Simulation summary

Task: estimate the HSE06 hybrid DFT result for a Si-site vacancy next to a Si-site vacancy in zinc-blende Si$_{0.5}$Ge$_{0.5}$ in #216 (atomically ordered alloy) (remark: v_Si–v_Si(0) can rearrange into a lower defect; v_Si–v_Si can rearrange into a lower defect; another spin is within 0.1 eV).
Answer: net spin moment (charge 0) 0 μB